r²SCAN+rVV10 gives an atomically thin sheet of InSnSe3 (P-31m) (2 monolayers) an E_vac − E_VBM of 5.83 eV. r²SCAN predicts that the (100) surface of V2AgO6 (P-1) (3.5-Å-thick slab) has an E_vac − E_VBM of 6.61 eV.